Calculations on V2WRu9 (R3m) with r2SCAN yield a spectral position of the reflectivity minimum of 580 nm and a dip reflectance of 67 %.
Calculations on Cu2CdGeSe3S (Cm) with r2SCAN yield an elastic stiffness constant C11 of 110 GPa, an elastic stiffness constant C12 of 36.6 GPa, an elastic stiffness constant C13 of 56.1 GPa, an elastic stiffness constant C22 of 114 GPa, an elastic stiffness constant C23 of 55.2 GPa and an elastic stiffness constant C33 of 83.4 GPa.
Calculations on Zr6RuSb2 (P-62m) with r2SCAN yield a formation energy from the elements of -0.66 eV per atom.
With r2SCAN, we obtain for Mg5PdAu2 (Pbam) a shear modulus μ of 25.5 GPa, a Young's modulus of elasticity of 68.7 GPa, a negative ratio of transverse to axial strain of 0.35, a density ρ of 7.23 g/cc, a bulk modulus B of 74.8 GPa and an A_U of 2.6.
With r2SCAN shifted to the HSE06 gap, we obtain for Na2YBiS4 (P2/m) a direct absorption edge (α = 1 μm⁻¹) of 3.05 eV, a computed absorption onset relative to the band gap of 0.33 eV, a direct absorption edge (α = 10 μm⁻¹) of 3.60 eV, a 589 nm absorption coefficient due to k-conserving transitions of 0.00 per μm and an ideal solar cell efficiency η (thickness L = 0.5 μm, direct absorption) of 3.9 %.
With r2SCAN, we obtain for Sc3Mg4Ag (P4/mmm) a shear modulus μ of 29.2 GPa, a Young's modulus of elasticity of 74.4 GPa, a negative ratio of transverse to axial strain of 0.27, a density ρ of 3.22 g/cc, a bulk modulus B of 54.1 GPa and an A_U of 3.5.
With r2SCAN, we obtain for U2O2Se (P-3m1) a net spin moment of 0.00 Bohr magnetons per atom.
Calculations on NaMgSnCl6 (P-31c) with r2SCAN+rVV10 yield a magnitude of the Sn spin magnetic moment with spin-orbit coupling of 0.27 μ_B and a net spin magnetisation including spin-orbit coupling of 1.00 μB per formula unit.
Calculations on Cs3Be2PaO6 (P-3m1) with r2SCAN yield an E_hull of 14 meV atom⁻¹, a cohesive energy E_c of 5.44 eV per atom, a density ρ of 5.53 g/cc and an energy of formation including the spin-orbit interaction of -2.698 eV per atom.
With HSE06, we obtain for Sr2CrO4 (P21/c) a max. abs. magnetic moment per Cr atom (within atomic spheres) of 1.49 μ_B.
With r2SCAN+U, we obtain for BaMo(AsO4)2 (P-3) an arsenic 4p occupation number per atom of 1.2, a centroid of the occupied As 4p PDOS (E_VBM = 0) of -5.57 eV, an oxygen 2p occupation number per atom of 5.0 and a centroid of the occupied O 2p PDOS (E_VBM = 0) of -3.33 eV.
Calculations on Ag2HgO4 (I41/a) with r2SCAN yield an E_hull of 40 meV atom⁻¹, a cohesive energy E_c of 2.68 eV per atom, a density ρ of 8.89 g/cc and an energy of formation including the spin-orbit interaction of -0.166 eV per atom.
Calculations on Mn4GaGe3 (R3) with r2SCAN yield a ρλ along the worst axis of 27.2 ×10⁻¹⁶ Ω m².
With r2SCAN+rVV10, we obtain for RbLiCdS2 (I-4m2) a m_h* (ab plane) of 3.5 m₀ and a hole effective mass along the c axis of 0.51 m₀.
With r2SCAN, we obtain for BaZn3Ga2 (C2/m) a d_NN(Zn–Zn) of 2.45 Å, a first-neighbor distance r(Zn–Ga) of 2.51 Å and a first-neighbor distance r(Ba–Ga) of 3.24 Å.
With r2SCAN, we obtain for Sr4AgAu (P4/mmm) a silver 4d occupation number per atom of 9.9, a band center ε_4d − E_F of occupied Ag states of -5.23 eV, a gold 5d occupation number per atom of 9.9 and a band center ε_5d − E_F of occupied Au states of -4.80 eV.
Calculations on Er2MgS4 (Fd-3m) with r2SCAN yield a first-neighbor distance r(Mg–S) of 2.49 Å and a first-neighbor distance r(Er–S) of 2.71 Å.
With r2SCAN+rVV10, we obtain for ZnMnGa4Se8 (P-4) an elastic stiffness constant C11 of 63.8 GPa, an elastic stiffness constant C12 of 30.3 GPa, an elastic stiffness constant C13 of 36.5 GPa, an elastic stiffness constant C33 of 68.1 GPa, an elastic stiffness constant C44 of 36.2 GPa and an elastic stiffness constant C66 of 32.7 GPa.
With r2SCAN+rVV10 shifted to the HSE06 gap, we obtain for AuTeBr8 (P-1) a computed absorption onset relative to the band gap of 0.02 eV, a direct absorption edge (α = 10 μm⁻¹) of 2.12 eV, a 589 nm absorption coefficient due to k-conserving transitions of 9.5 per μm and an ideal solar cell efficiency η (thickness L = 0.5 μm, direct absorption) of 25.8 %.
With r2SCAN, we obtain for Sc2Co3Si4 (Cmce) a 400–700 nm absorption cross section per volume of a sphere in water in the small-particle limit of 15 μm²/μm³ and a 700–1350 nm absorption cross section per volume of a sphere in water in the small-particle limit of 5.6 μm²/μm³.
Calculations on La5Au2Zn (I4/mcm) with r2SCAN yield a plasma energy ħω_p of 2.15 eV, a square root of the mean-square Fermi velocity of 2.25 ×10⁵ m/s, a ρ_0 × λ of 26.5 ×10⁻¹⁶ Ω m², a minimum plasma frequency of 2.15 eV, an ω_p,max of 2.16 eV and a product of resistivity and electron mean free path along the most favourable axis of 25.7 ×10⁻¹⁶ Ω m².
Calculations on Pb3UO6 (Pnma) with r2SCAN yield a principal EFG component V_zz at the U site of 15.5 ×10²¹ V/m² and a U-site field-gradient asymmetry parameter of 0.27.
With r2SCAN, we obtain for Ba2PtGa5 (Cmcm) an unscreened free-electron (Drude) plasma energy of 2.79 eV, a lowest principal unscreened plasma frequency of 1.95 eV, a position of the lowest plasmon resonance of 11.99 eV, a localised surface plasmon Q factor (−ε_1/ε_2) for 633 nm light of 0.05, a solar absorptance of an opaque sample of 41 % and a VLT (10 nm film) of 26 %.
With r2SCAN, we obtain for Ni7RhPt2 (P-1) a Fermi-level density of states g(E_F) in the presence of SOC of 0.96 per eV per atom and a cohesive energy including spin-orbit coupling of 4.80 eV per atom.